{"compound": "Al2GaP2As", "space_group": "Imm2", "system": "(010) surface, 7.8 Å film", "method": "rev-vdW-DF2", "ionization potential [eV]": 5.6}
{"compound": "Ru2Si", "space_group": "Pnma", "method": "BEEF-vdW", "energy of formation [eV per atom]": -0.4}
{"compound": "AlFeMnTi(110) surface", "space_group": "F-43m", "system": "film 4.1 angstroms in thickness", "method": "MACE-MPA-0 (machine-learned potential)", "surface energy [J/m²]": 2.1}
{"compound": "fluorite plutonia", "system": "nitrogen-on-oxygen substitution (N_{O}), 1-in-16 replacement", "method": "GGA-PBEsol", "lattice constant a [Å]": 5.303, "mean distance from the doped site to its 4 nearest neighbours [Å]": 2.265, "change in volume per atom [%]": -0.679}